* monoclinic ScBO₃(3 0 1̄) surface (space group No. 15): r2SCAN surface energy 0.9 J/m^2
* rhombohedral SrTaN₂ (space group No. 166), start: r²SCAN: G0W0 from r2SCAN hot-electron lifetime at 2 eV (G0W0) 3.7 fs, inelastic mean free path (IMFP) of 2 eV electrons from G₀W₀ 1.6 nm, τh at 2 eV (G₀W₀) 8.3 fs, G0W0 hole inelastic mean free path at 2 eV 3.4 nm, inelastic mean free path (IMFP) of 5 eV electrons from G₀W₀ 1.1 nm